* Ba₂PbS₃ (barium lead sulfide) (P-3m1): HSE06 calculated lowest direct bandgap 2.789 eV
* Tl3BiS4 (I4/mmm): PET-MAD-S 1.6 (machine-learned potential) (remark: without LO-TO splitting) highest Γ-point phonon frequency 219 cm-1
* IrCu3 (Pm-3m): LDA average band velocity magnitude at EF 3.804 10⁵ m/s
* ordered In₀.₂₅Al₀.₇₅P₀.₇₅As₀.₂₅ (P3m1): GFN1-xTB (tight binding) minimum optical phonon frequency ω_min at the Γ point (imaginary modes negative) 40.22 cm-1
* As₂Ga₄NP (R3m): LDA ΔEf -0.24 eV atom⁻¹
* Li2HgSiSe4 (I-42m): r²SCAN+D3(BJ)-ATM cell volume per atom 23.6 Å^3/atom
* BaO₇Te₂Zn (Ama2), (001) in-plane biaxial strain of -1%: r2SCAN (remark: without LO-TO splitting) highest Γ-point phonon frequency 798 cm-1
* ordered MgSe₀.₅Te₀.₅ (I-42d): revTPSS calculated VBM–CBM gap 2.60 eV
* CuAu₃F₈ (copper gold fluoride) (C2/m): rVV10 (remark: doubtful: two programs disagree under rVV10) max. atomic spin moment ms 0.553 Bohr magnetons, E_mix (ref. AuF₂ and CuF₂, both Cmce) -1.406 meV/atom
* intermetallic CdYZn₄ (P6/mmm): optPBE-vdW density of electronic states g(E) within roughly 0.2 eV on either side of the Fermi level 0.421 states/eV per atom
* Y6AlGaCN (F-43m): HSE06 ΔEf -0.85 eV atom⁻¹
* LaNiZnGe2 (I-4m2): SevenNet-l3i5 (machine-learned potential) (remark: without LO-TO splitting) highest Γ-point phonon frequency 219 cm-1
* Cr3Si-type Nb₃Rh, under biaxial strain of +2% in the (111) plane, other dimensions fixed: r2SCAN (remark: without LO-TO splitting) highest Γ-point phonon frequency 291 cm-1
* ordered MoAs₀.₄P₀.₆ (P-6m2): PBEsol minimum optical phonon frequency ω_min at the Γ point (imaginary modes negative) 88.65 cm-1, ρph(300 K) in the ab plane 13.97 uOhm cm, c-axis ρe-ph at room temperature 10.74 uOhm cm, e-ph coupling constant 0.280, electron mean free path (EMFP) at room temperature 9.162 nm
* Al4BSb5 (R3m): r2SCAN cell volume per atom 27.3 Å^3/atom
* Ruddlesden-Popper strontium orthotitanate (I4/mmm), strained +0.75% in shear between [001] and [110]: PBEsol calculated lowest direct bandgap 2.120 eV